Simulation summary

r²SCAN on r²SCAN+rVV10 geometries predicts that a Ge atom (bonded to 2 Cl, and to O of the surface) of intact adsorbed GeCl2 on α-cristobalite SiO2(101) surface with 4.9 single silanol groups per nm² (adsorbed at an areal density of 0.61/nm²) has a ground-state Bader charge of Ge of 1.17 e, a Bader charge of Ge with the core hole (hole charge included) of 1.50 e and an adsorbate Bader electron gain in the core-hole state (overstates charge transfer) of 0.18. B2GP-PLYP-D3(BJ)//ωB97X-D3(BJ) predicts that the electron-induced dipolar dissociation of gaseous HfOI into O⁻ and HfI⁺ (remark: not checked against measurements) has an Eth (thermochemical, 0 K) of 13.21 eV. DFT-HSE06 predicts that a defect pair of a silicon-on-nitrogen antisite defect and a nitrogen vacancy in β-trisilicon tetranitride (charge -3, spin 1/2, on the N site with 3 Si at a mean 1.74 Å and the N site with 3 Si at a mean 1.74 Å, about C1 symmetry, nucleus: N with 3 Si at 1.71 to 1.86 Å, 1.86 Å from the atom with the most spin) has a nitrogen-14 hyperfine interaction tensor eigenvalue closest to zero of 49.3 MHz, a nitrogen-14 hyperfine interaction tensor eigenvalue with the middle absolute value of 49.6 MHz, a principal ¹⁴N hyperfine coupling constant of largest magnitude of 56.6 MHz and a core contribution to A_iso(¹⁴N) of -1.40 MHz. r²SCAN+rVV10 gives Zn-Ti co-doped wurtzite AlN with 8.33% Zn and 8.33% Ti on the cation sites ((0001) epitaxial film, +2% biaxial strain, alloy modeled by one Al40Zn4Ti4N48 SQS) a mean net Bader charge of Al of 2.50 e, a mean net Bader charge of Zn of 1.10 e, a mean net Bader charge of Ti of 2.05 e and a mean net Bader charge of N of -2.34 e. RPBE//rev-vdW-DF2 predicts that the reaction CH2C* → CH2* + C* on Si-terminated C49-TiSi2(021) (axes a < c < b) (remark: not checked against measurements) has a reaction energy with each species adsorbed separately of -0.18 eV. B2GP-PLYP-D3(BJ)//ωB97X-D3(BJ) predicts that the gas-phase dissociative electron attachment e⁻ + C6F14 → n-C3F7⁻ + n-C3F7 (parent molecule: perfluorohexane) (remark: not checked against measurements) has an Eth (thermochemical, 0 K) of 1.56 eV. RPBE predicts that a single ruthenium adatom at a B step with a triangular microfacet on Ru(0001), with Sn in every third edge site (remark: functionals disagree on its spin; the added element's arrangement is assumed) has a relative energy of the lower-edge step site (terrace = 0) of -0.386 eV. HSE06 on r²SCAN geometries gives an O atom (neighbours Zn at 1.96 Å (which has 4 O), Zn at 2.09 Å (4 O), In at 2.20 Å (6 O), In at 2.40 Å (6 O); H at 2.23 Å; 2.23 Å from the defect) at interstitial H (charge 0; as H on metal; nearest metals Zn at 1.7 Å, Zn at 1.9 Å, Zn at 2.5 Å, Zn at 3.1 Å and Zn at 3.1 Å) in amorphous InZnO_x (In/Zn = 1/1) (remark: a learned potential made the glass; the structure isn't a minimum in HSE06; this form is never the stable one in HSE06) a site-projected s spin magnetisation (PAW sphere) of 0.007 electrons and a p spin population ρp inside the atom's PAW sphere of 0.117 electrons. scalar-relativistic CCSD(T) predicts that an isolated pair of neutral Si and Re atoms (lowest electronic state found, head-on collision, by centre-of-mass energy) (remark: not checked against measurements; lacks spin-orbit coupling, which matters here; less sure, as one determinant describes the pair poorly) has a minimum approach distance at an energy of 30 eV of 1.305 Å. DD-PBE0 on HSE06 geometries gives sodium replacing gallium in monoclinic gallium sesquioxide (charge -1, spin 1/2, on the Ga site with 6 O at a mean 2.00 Å, about C1 symmetry, nucleus: Ga with 4 O at 1.83 to 1.85 Å, 3.16 Å from the atom with the most spin) (remark: the isotropic part lacks core polarization) a ⁶⁹Ga isotropic hyperfine coupling of -6.38 MHz and an axial hyperfine coupling constant b of ⁶⁹Ga (with A∥ = a + 2b) of 0.39 MHz. DFT-r2SCAN gives Cl on O's site in amorphous In-Ga-Zn oxide (In:Ga:Zn = 1:3:2) (at an O site originally bonded to Ga at 1.85 Å, In at 2.09 Å, In at 2.09 Å) (remark: a learned potential made the glass; not checked against measurements; one site in one model) a ΔE_rxn of O vacancy filling (½Cl2 reference, charge 0 → +1, EF = EC, negative when favored) of -1.35 eV and a ΔE_rxn of O vacancy filling (½Cl2 reference, charge +2 → +1, EF = EC, negative when favored) of -1.10 eV. rev-vdW-DF2 predicts that bond cleavage in Ta(CH3)2Cl* yielding Ta(CH3)2* + Cl* on ε-TaN(10-11) terminated by N atoms (remark: this method missed its lab check) has a forward activation barrier from the adsorbed reactant of 0.25 eV. PBE0-D3(BJ) predicts that gaseous SiEt(NMe2)3 has a d(Si-C), centre to ligand of 1.876 Å, a d(Si-N), centre to ligand of 1.727 Å, an intrinsic atomic orbital (IAO) charge of the central Si atom of 1.41 e and a Bader charge of the central Si atom of 3.07 e. ωB97M-V//r²SCAN+rVV10 gives the reaction Ni* + 2 HCOOH(g) → Ni vacancy holding 2 H + Ni(HCOO)2(g) at a top Ni atom (originally bonded to 5 O) on clean NiO(100) (in-plane supercell area: 1.38 nm2) (remark: r2SCAN+rVV10 missed its lab check on which materials etch; another spin state is close in energy) an overall reaction energy, normalized per atom removed of 1.16 eV. r²SCAN+rVV10 gives an unsupported 8-cation-layer (111) slab cleaved from ferroelectric o-Hf0.5Zr0.5O2 (Pca21) (adsorbate-free, polar along c, Hf and Zr ordered in alternate layers) (remark: not checked against measurements; includes the effect of the field from its faces' net charge) a slab energy in excess of the bulk crystal divided by the total area of both surfaces of 1.756 J/m^2 and a ΔE_tot w.r.t. the bulk P21/c phase of 349.7 meV per cation. r²SCAN on PBEsol geometries predicts that the amorphous phase of Ru20Al80 (generated by melt quenching) (remark: a learned potential made the glass) has a Fermi-level density of states of 0.30 states/(eV atom). a collision-limit estimate on CCSD(T)//PBE0-D3(BJ) gives the gas-phase reaction PtMe2(tmeda) → PtMe2 + tmeda (tmeda: tetramethylethylenediamine) (remark: not checked against measurements) a log₁₀ of the upper-bound high-pressure-limit rate coefficient in s⁻¹ at 200 °C of -4.4, a log₁₀ of the upper-bound high-pressure-limit rate coefficient in s⁻¹ at 300 °C of -0.1 and a log₁₀ of the upper-bound high-pressure-limit rate coefficient in s⁻¹ at 400 °C of 2.8. DFT-r2SCAN predicts that a defect pair of a carbon substitutional and a fluorine interstitial defect in elemental silicon (most stable configuration of each charge state) has a (-1/+1) CTL above the VBM of 0.60 eV, a pressure coefficient of the (+1/-1) transition level relative to the valence band maximum of -18 meV/GPa and a pressure dependence of the (+1/-1) level depth below EC, d(EC − ET)/dP of 0 meV/GPa. r²SCAN+rVV10 gives tetragonal (P42/nmc) Hf0.5Zr0.5O2 with Gd on 6.25% of the cation sites and compensating vacancies on 1.56% of the O sites (clamped to the polar phase's (111) plane at -3% biaxial strain, in its own lowest orientation, one quasi-random Hf15Zr15Gd2O63 cell) (remark: the tetragonal cell is distorted, and is tetragonal only on average) a mean net Bader charge of Gd of 2.21 e, a mean net Bader charge of Hf of 2.72 e, a mean net Bader charge of Zr of 2.69 e and a mean net Bader charge of O of -1.36 e. DFT-r2SCAN predicts that polar orthorhombic (Pca21) Hf0.5Zr0.5O2 with Y on 6.25% of the cation sites and compensating vacancies on 1.56% of the O sites ((111) film at +2% biaxial strain, one quasi-random Hf15Zr15Y2O63 cell, single domain, axis 1 the long one and 3 along the polarization as counted from fluorite) (remark: not checked against measurements) has a stiffness tensor element c44 of 76 GPa, a stiffness tensor element c55 of 49 GPa and a stiffness tensor element c66 of 93 GPa. scalar-relativistic r²SCAN predicts that an isolated pair of neutral Ar and Pt atoms (lowest electronic state found, spin-unrestricted) has a ⟨S²⟩(R = 2.2 Å) of 0.00, a ⟨S²⟩(R = 2.4 Å) of 2.00, a ⟨S²⟩(R = 2.6 Å) of 2.00 and a ⟨S²⟩(R = 2.8 Å) of 2.00. r²SCAN+rVV10 predicts that the reaction O-H* + Hf(NMe2)4 → O-Hf(NMe2)3* + HNMe2 (Hf(NMe2)4 = tetrakis(dimethylamido)hafnium) at a full inhibitor layer of methoxytrimethylsilane (bound by SiMe3(OMe) + H* → SiC3H9* + CH4O; 2.5 per nm²) on amorphous HfO2 with 6.7 OH per nm² (1.19 nm² cell) (remark: not checked against measurements; a surface atom is drawn up, over an unknown barrier; one patch of a glass that a learned potential made; the top may be a constrained point on the way into the layer) has a TS energy relative to separated reactants of 0.73 eV, a transition-state energy relative to the adsorbed state of 1.62 eV and a shift of the transition-state energy by the inhibitor, inhibited less uninhibited surface, each at its best site of 2.79 eV. r²SCAN+rVV10 predicts that Pca2₁ HfO2 with 12.5% Ti on the cation sites (fully relaxed, one Hf28Ti4O64 SQS, lowest unconstrained polarization switching pathway found for 32 f.u.) (remark: not checked against measurements; the saddle is unconfirmed) has a polarisation switching barrier of 43.3 meV per formula unit. scalar-relativistic MP2 predicts that an isolated pair of neutral Sr and Tl atoms (lowest electronic state found, relative to the separate atoms) (remark: not checked against measurements) has an interaction energy ΔE_int at 0.45 Å of 5063.9 eV, an interaction energy ΔE_int at 0.5 Å of 3606.7 eV, an interaction energy ΔE_int at 0.6 Å of 1970.8 eV, an interaction energy ΔE_int at 0.7 Å of 1160.7 eV, an interaction energy ΔE_int at 0.8 Å of 705.0 eV and an interaction energy ΔE_int at 0.9 Å of 435.2 eV.